crystal & space group & method & lightness (L*) & redness (a*) & CIE 1976 b* coordinate & metric chroma C*$_{ab}$ \\
\hline
cubic Ir$_{2}$NZr$_{4}$ & #227 & r2SCAN & 74 & 2 & 3 & 4 \\
tetragonal BaBiCa & #139 & r2SCAN+rVV10 & 67 & 0.00 & -6 & 6 \\